Calculated properties

Q: What does LAK give for V_Hf^0 (next to 3 C and 3 N) in HfZrCN [P3m1] (32-atom host supercell)?
A: The DOS within ~0.4 eV of EF is 0.282 states/eV per atom.

Q: What does GGA-PBEsol give for Y_Mo (12-fold site) in Mo3B2 [P4/mbm] (doped with 8.33% yttrium)?
A: The DOS within ~0.4 eV of EF is 0.531 states/eV per atom.

Task: estimate the r2SCAN+D3(BJ) result for Nb_Hf (site 1 of 2) in TiHf2TaSe8 [P2/m] (1 in every 4 substituted).
Answer: DOS within ~0.4 eV of EF 0.411 states/eV per atom

Q: What does BEEF-vdW give for Ca2Pt6Si3 [P31m]?
A: The DOS within ~0.4 eV of EF is 0.400 states/eV per atom.

Q: What does GGA-PBEsol give for CaPt2O4 [P42/mmc]?
A: The DOS within ~0.4 eV of EF is 0.611 states/eV per atom.

Task: estimate the GGA-PBEsol result for Ca6Sn2NS [Fm-3m].
Answer: DOS within ~0.4 eV of EF 0.501 states/eV per atom

Task: estimate the HSE result for V_Pd^0 (site 5 of 5) in HfPd14Al [P4/mmm] (32-atom host supercell).
Answer: DOS within ~0.4 eV of EF 0.566 states/eV per atom

Q: What does HSE give for V_Co^0 in NbIrCo2 [P4/mmm] (32-atom host supercell)?
A: The DOS within ~0.4 eV of EF is 0.352 states/eV per atom.

Task: estimate the r²SCAN result for V_Ir^0 in IrAlO4 [I41md] (48-atom host supercell).
Answer: DOS within ~0.4 eV of EF 0.459 states/eV per atom

Q: What does r²SCAN give for Au_i^0 in Ni6AuAg3In2 [P3m1] (36-atom host supercell)?
A: The DOS within ~0.4 eV of EF is 0.935 states/eV per atom.

Q: What does BEEF-vdW give for Ge5Si4C [Cm]?
A: The DOS within ~0.4 eV of EF is 0.069 states/eV per atom.

Task: estimate the rMS-RPBEl result for Ga_Pt^0 (next to 4 Hf and 8 Pt) in HfPt6Ga [P4/mmm] (32-atom host supercell).
Answer: DOS within ~0.4 eV of EF 0.308 states/eV per atom

Q: What does vdW-DF3-opt2 give for V_O^0 in La4In2O [I4/mmm] (35-atom host supercell)?
A: The DOS within ~0.4 eV of EF is 1.016 states/eV per atom.

Task: estimate the HSE12 result for Hf3Rh4In [R-3m].
Answer: DOS within ~0.4 eV of EF 0.448 states/eV per atom

Task: estimate the DFT-LDA result for Zr_Ti in TiNiAl5 [R3m] (1 in every 4 substituted).
Answer: DOS within ~0.4 eV of EF 0.531 states/eV per atom

Task: estimate the HISS result for V_Zr^0 in ZrIn3 [I4/mmm] (36-atom host supercell).
Answer: DOS within ~0.4 eV of EF 0.307 states/eV per atom

Task: estimate the TM result for Mg_Ru in B2 RuAl (1 in every 32 substituted).
Answer: DOS within ~0.4 eV of EF 0.733 states/eV per atom

Q: What does GFN1-xTB (tight binding) give for 2H-NbSe2 (remark: doubtful: it relaxed to a cell whose proportions differ from the given one's by over 8%)?
A: The DOS within ~0.4 eV of EF is 1.109 states/eV per atom.

Task: estimate the HISS result for Ni_Zn in CaZn2Ga3 [P6/mmm] (1 in every 12 substituted).
Answer: DOS within ~0.4 eV of EF 0.262 states/eV per atom

Q: What does r²SCAN give for Zr12In2BiSb [Fm-3]?
A: The DOS within ~0.4 eV of EF is 1.128 states/eV per atom and the alloy formation enthalpy from the Pm-3 parent compounds Zr6InBi and Zr6InSb is -5.620 meV atom⁻¹.

Q: What does optB88-vdW give for Hf2Zr2VSe10 [C2/m]?
A: The DOS within ~0.4 eV of EF is 0.327 states/eV per atom, the electron spin polarization in an energy window around EF is 64.37 % and the maximum site-projected spin moment is 1.449 μB.

Q: What does r²SCAN give for Pt_Fe^0 in MnFe2PtNi12 [I4/mmm] (32-atom host supercell)?
A: The DOS within ~0.4 eV of EF is 0.779 states/eV per atom, the electron spin polarization in an energy window around EF is -60.06 %, the M_tot per cell is 35.03 μB and the maximum site-projected spin moment is 3.766 μB.

Q: What does vdW-DF give for V_Ag^0 (site 8 of 8) in AuAg12In2Sn [P4mm] (32-atom host supercell)?
A: The DOS within ~0.4 eV of EF is 0.309 states/eV per atom.

Task: estimate the r²SCAN result for La8SiGe5 [I-4].
Answer: DOS within ~0.4 eV of EF 0.376 states/eV per atom

Q: What does HSE06+D3(BJ) give for Vac_S^0 (site 8 of 8) in VMo2NbS8 [Cm] (24-atom host supercell)?
A: The DOS within ~0.4 eV of EF is 0.268 states/eV per atom.

Q: What does OFR2 give for NbO [Pm-3m]?
A: The DOS within ~0.4 eV of EF is 0.392 states/eV per atom.

Task: estimate the r²SCAN result for Cd_Ga in Au9Ga2Bi [P6/mmm] (1 in every 6 substituted).
Answer: DOS within ~0.4 eV of EF 0.289 states/eV per atom

Q: What does rVV10 give for Hf2ZrTaS8 [C2/m]?
A: The DOS within ~0.4 eV of EF is 0.326 states/eV per atom, the isotropic shear modulus μ (Hill approximation) is 26.55 GPa, the E_Hill is 65.67 GPa and the νH is 0.237.

Q: What does HSE give for Ta2Nb2Ru [C2/m]?
A: The DOS within ~0.4 eV of EF is 0.490 states/eV per atom.

Q: What does GGA-PBEsol give for Sb_V in alpha-Cu3V2O8 (1 in every 4 substituted) (remark: doubtful: the moment doesn't fit the electron count, so bands are partly filled on this k-mesh)?
A: The DOS within ~0.4 eV of EF is 0.262 states/eV per atom, the electron spin polarization in an energy window around EF is -24.04 %, the M_tot per cell is 3.814 μB and the maximum site-projected spin moment is 0.586 μB.

Task: estimate the DFT-LDA result for Ge_As (3-fold site) in MoNiAs [P-62m] (1 in every 9 substituted).
Answer: DOS within ~0.4 eV of EF 0.715 states/eV per atom

Q: What does HISS give for Ag5Cu4 [C2/m]?
A: The DOS within ~0.4 eV of EF is 0.231 states/eV per atom.